Q: What does HSE06 on r²SCAN geometries give for a Ga atom (with a share of the trapped electrons; neighbours O at 1.88, 1.97 and 1.99 Å; nearest metal Ga at 2.67 Å; 1.55 Å from the defect) at an O vacancy (charge 0; the missing O was bonded to 3 Ga; nearest metals Ga at 1.5 Å, Ga at 1.6 Å, Ga at 2.2 Å, Ga at 3.4 Å and Ga at 3.5 Å) in a-Ga2O3 (remark: such values missed their lab check; a learned potential made the glass)?
A: The NQCC C_Q for Ga-71 is -27.6 MHz and the electric-field-gradient (EFG) asymmetry η is 0.36.

Task: estimate the DD-PBE0 result for V_O in a-In-Ga-O (In:Ga = 1:5) (N = 180 atoms, sample 3, EF − E_CBM = 0, with respect to ½O2) (remark: a learned potential made the glass; not checked against measurements).
Answer: lowest defect formation energy over all sites, charge state +2 3.58 eV and lowest defect formation energy over all sites, charge state 0 2.83 eV

Q: What does RPBE on r²SCAN geometries give for a Ta-for-Al substitution in TiAl3 intermetallic in #139 (lowest of the nonequivalent sites, elemental-reference or zero-vacancy-energy bounds for the rich limits, equilibrium with other compounds disregarded) (remark: not checked against measurements)?
A: The Ta impurity formation energy in the Ti-rich limit, referenced to bulk Ta is 0.15 eV and the Ta impurity formation energy in the Al-rich limit, referenced to bulk Ta is 0.67 eV.

Q: What does hybrid DFT (HSE06) give for the vacancy-As pair (V_O–As_Si) in quartz (SiO2) in #154 (total magnetic moment 1 μB for q = +2 and 0 μB for q = +1, metastable configuration at q = +2) (remark: such values missed their lab check)?
A: The effective phonon energy at charge +2, +2/+1 configuration coordinate is 27 meV, the reorganization energy in charge state +1, from the optimized geometry of charge state +2 is 1.52 eV, the electron–phonon coupling strength (Huang–Rhys factor) in charge state +1, from the geometry of charge state +2 is 39, the effective phonon energy at charge +1, +2/+1 configuration coordinate is 33 meV and the full width at half maximum of the emission band at 0 K for electron capture at charge +2 is 0.68 eV.